Calculated properties

- hydroxyl-covered monoclinic ZrO₂(1̄11) with a bridging OH density of 4.5 × 10¹⁴ cm⁻², surface Zr atom (bonded to 7 O, and to O of the adsorbate; 1.2 Å below the adsorbate-free surface's top heavy atom) beside intact adsorbed RuCpEt(CO)2, adsorbate coverage of 0.75 per nm²: PBEsol ΔSCF on r²SCAN+rVV10 geometries (remark: its lab check passed, but had no case like this; less sure for a transition metal in a compound) core-level Zr 3d5/2 binding-energy shift (relative to the substrate's own line) 0.47 eV